1. oxygen vacancy (V_O) close to the interface between amorphous SiO2 and amorphous InGaZnO4, 0.8 Å into the amorphous InGaZnO4 from interface 1: DFT-HSE06 (remark: one site in one model; a metastable level; the glass itself may hold the carrier; this method missed its lab check) transition level above valence band of amorphous InGaZnO4 (+1/0) 2.61 eV
2. oxygen vacancy (V_O) close to the interface between amorphous Al2O3 and amorphous InGaZnO4, 0.7 Å into the amorphous InGaZnO4 from interface 2: DFT-HSE06 (remark: one site in one model; a metastable level; the glass itself may hold the carrier; this method missed its lab check) transition level above valence band of amorphous InGaZnO4 (+1/0) 1.84 eV